crystal; symmetry; system; lab value; theory; result
MnPdCoFe; Pmmm; -; -; PBEsol; "calculated density 9.680 g/cm3; mean nearest-neighbor separation 2.554 Å; lattice parameter along the a axis 3.595 Å; b 3.627 Å; lattice parameter c 3.632 Å; mean Mn-site bond distance (CN = 12) 2.559 Å"
TiSSe; P3m1; -; -; PBE+D3(BJ); "calculated density 4.569 g/cm3; mean nearest-neighbor separation 2.460 Å; lattice parameter along the a axis 3.417 Å; lattice parameter c 28.56 Å; mean Ti-site bond distance (CN = 6) 2.476 Å"
TiSiCO6; P2; -; -; PBE; "calculated density 2.493 g/cm3; mean nearest-neighbor separation 1.514 Å; lattice parameter along the a axis 4.788 Å; b 5.570 Å; lattice parameter c 5.122 Å; angle between the a and c axes of the conventional cell 116.2 deg"
ScTe; F-43m; -; ScTe (hexagonal, P63/mmc): density = 5.65 g/cm³ (298 K); PBEsol; "calculated density 4.282 g/cm3; mean nearest-neighbor separation 2.791 Å; lattice parameter along the a axis 6.445 Å; minimum nearest-neighbour distance for Sc 2.791 Å"
TaSiC2; R3m; -; -; PBEsol; "calculated density 7.949 g/cm3; mean nearest-neighbor separation 1.956 Å; lattice parameter along the a axis 3.190 Å; lattice parameter c 16.57 Å; mean Ta-site bond distance (CN = 4) 2.072 Å"
Pb3HfTi2O9; Cmmm; -; -; r²SCAN; "calculated density 8.936 g/cm3; mean nearest-neighbor separation 2.092 Å; lattice parameter along the a axis 5.661 Å; b 16.97 Å; lattice parameter c 4.023 Å; mean Hf-site bond distance (CN = 6) 2.059 Å"
Si-I; -; -; density = 2.3 g/cm³ (298 K, rounded value), a = 5.43 Å (298 K); PBEsol; "calculated density 2.328 g/cm3; mean nearest-neighbor separation 2.352 Å; lattice parameter along the a axis 5.432 Å; mean Si-site bond distance (CN = 4) 2.352 Å"
InCu2Ag; Pm; -; -; r²SCAN; "calculated density 9.382 g/cm3; mean nearest-neighbor separation 2.643 Å; lattice parameter along the a axis 4.881 Å; b 4.441 Å; lattice parameter c 5.717 Å; angle between the a and c axes of the conventional cell 92.40 deg"
HgI; P63mc; -; HgI (tetragonal, I4/mmm): density = 7.7 g/cm³; r²SCAN+D3(BJ); "calculated density 7.079 g/cm3; mean nearest-neighbor separation 2.947 Å; lattice parameter along the a axis 4.244 Å; lattice parameter c 9.849 Å; minimum nearest-neighbour distance for Hg 2.947 Å"
high cristobalite (SiO2); -; uniaxial [001] strain of +1.2%; unstrained SiO2 (β-cristobalite, Fd-3m): density = 2.2 g/cm³ (high-temperature form); PBE; "calculated density 1.915 g/cm3; mean nearest-neighbor separation 1.617 Å; smallest first-neighbour distance of oxygen 1.617 Å; largest O–ligand distance in the first coordination shell 1.617 Å; strain averaged over the two transverse directions -0.490 %"
BaSrZr2O6; P4/mmm; -; -; r²SCAN; "calculated density 5.731 g/cm3; lattice parameter along the a axis 4.178 Å"
BiSbBr; Cm; -; -; PBE+D3(BJ); "calculated density 7.103 g/cm3; mean nearest-neighbor separation 2.823 Å; lattice parameter along the a axis 19.05 Å; b 4.234 Å; lattice parameter c 12.52 Å; angle between the a and c axes of the conventional cell 130.5 deg"
NiTi; Pmma; P = 9 GPa; NiTi (β, Pm-3m) at ambient pressure: density = 6.5 g/cm³; PBEsol; "calculated density 7.161 g/cm3; mean nearest-neighbor separation 2.500 Å; minimum nearest-neighbour distance for Ni 2.500 Å"
GaAlCaSe4; I-4; -; -; PBEsol; "calculated density 4.215 g/cm3; mean nearest-neighbor separation 2.471 Å; lattice parameter along the a axis 6.581 Å; lattice parameter c 8.234 Å; mean Ca-site bond distance (CN = 4) 2.949 Å"
Cd4S2TeSe; P4mm; -; -; rVV10; "calculated density 5.893 g/cm3; mean nearest-neighbor separation 2.676 Å; lattice parameter along the a axis 3.916 Å; lattice parameter c 13.24 Å; mean distance between the Cd site and its first-shell neighbors 2.746 Å"
Al2GaIn2P5; Cm; -; -; PBE; "calculated density 3.687 g/cm3; mean nearest-neighbor separation 2.420 Å; lattice parameter along the a axis 20.86 Å; b 4.012 Å; lattice parameter c 5.685 Å; angle between the a and c axes of the conventional cell 105.8 deg"